## fluorinated monoclinic HfO<sub>2</sub>(001) with 7.6 × 10¹⁴ bridging F atoms/cm², Hf atom (bonded to 4 N, and to O and F of the surface) of intact adsorbed Hf(NMe2)4, adsorption density 0.95 nm⁻²
PBEsol ΔSCF on r2SCAN+rVV10 geometries results
remark: not checked against measurements; one of several forms of this termination; the surface is metastable, as it has a lower form; less sure for a transition metal in a compound
ΔE<sub>b</sub>(Hf 4f7/2) with respect to Hf with 4 N nearest neighbors in gaseous Hf[N(CH3)2]4: 1.33 eV